Ag₃SbO₄ in P4̄3n (+2% strain along [110], no Poisson relaxation) was studied in DFT-PBEsol (remark: without LO-TO splitting), where its highest optical phonon frequency at Γ equals 630 cm-1. Within LC-ωPBE, GaBNAs in P6̄m2 ((0001)-plane biaxial strain: -1%) is found to have a calculated lowest direct bandgap of 4.316 eV. Within SevenNet-0 (machine-learned potential), Pb₂Ca₆NF in Fm3̄m is found to have a longitudinal wave speed c_L in a polycrystal of 3.262 km/s, a polycrystalline transverse sound velocity of 1.472 km/s and a Debye temperature (elastic) of 169.5 K. Within DFT-r2SCAN, Rh₃P₂ in P4̄m2 is found to have a N(E) within ~0.2 eV of E_F of 0.457 states/eV per atom, a polarization-averaged intraband plasma energy of 3.690 eV, a ħω_p,ab of 3.466 eV, a Drude plasma energy ħω_p along the c axis of 4.102 eV, a ρ × λ (directional average) of 15.51 10⁻¹⁶ Ω m² and a ρλ perpendicular to the c-axis of 16.55 10⁻¹⁶ Ω m². Within DFT-r2SCAN, Be₄Pb₂S₃Se₃ in P3m1 (in the Hg₂Be₄S₃Se₃ lattice) is found to have a mean distance to the closest neighbouring atom of 2.176 Å and an average distance from the Pb site to its 4 nearest neighbors of 2.705 Å. Zn₆S₅Te in Cm was studied in r2SCAN+D4, where its formation energy per atom equals -0.9 eV atom⁻¹. CuMn2As2O8 in P-1 (on the lattice of CuZn2As2O8) was studied in DFT-PBEsol, where its net spin moment equals 0.7 μ_B/atom. Within DFT-HSE06, α-germanium monoselenide (-1% [010] uniaxial strain) is found to have a calculated VBM–CBM gap of 1.4 eV. Experiment gives unstrained GeSe (orthorhombic, Pnma) a band gap of 1.16 eV. Li4CuAsBrCl in Imm2 was studied in DFT-r2SCAN, where its CBM effective mass equals 0.60 m_0. Within DFT-PBEsol, Bi₂Mn₂Sr in P3̄m1 (in the CaMn₂Bi₂ lattice) (remark: without LO-TO splitting) is found to have a highest optical phonon frequency at Γ of 207 cm-1. Within DFT-PBEsol, TlRb₂NaF₆ in R3̄ ((0001)-plane biaxial strain: -0.75%) (remark: without LO-TO splitting) is found to have a highest optical phonon frequency at Γ of 467 cm-1. Within MACE-MPA-0 (machine-learned potential), Cu₂PdSr in R3̄m is found to have a bulk modulus of 55 GPa. Within DFT-HSE06, ScIn3BN5 in R3m is found to have a calculated VBM–CBM gap of 1.3 eV. Within OFR2, TaLu₃N₄ in Cmmm is found to have a mean atomic volume of 12 A^3/atom. Within DFT-r2SCAN, AgNa₂As in Cmcm (remark: without LO-TO splitting) is found to have a highest optical phonon frequency at Γ of 242 cm-1. GaPtRhMn in F4̄3m was studied in PET-OMat-S (machine-learned potential) (remark: doubtful: the cell is unstable against strain in DFT), where its C11 equals 150.2 GPa, its C12 equals 186.7 GPa and its C44 equals 94.60 GPa.